Calculated properties

- Pb2HfTiO6 [I4mm], indium on the lead site, 1 of 8 replaced: GGA-PBE calculated largest eigenvalue gap in the neighborhood of the Fermi level 0.797 eV, calculated HOMO-LUMO energy gap ΔE_HL 0.260 eV
- InAlAsSb [P3m1]: PBE0 calculated largest eigenvalue gap in the neighborhood of the Fermi level 1.555 eV, calculated HOMO-LUMO energy gap ΔE_HL 1.555 eV
- Rb2MnS2 [Ibam], Ba substituting for Rb, 12.5% Ba: GGA-PBE calculated largest eigenvalue gap in the neighborhood of the Fermi level 0.926 eV, calculated HOMO-LUMO energy gap ΔE_HL 0.000 eV
- Al3P2As [Cm]: mBJ calculated largest eigenvalue gap in the neighborhood of the Fermi level 2.190 eV, calculated HOMO-LUMO energy gap ΔE_HL 2.190 eV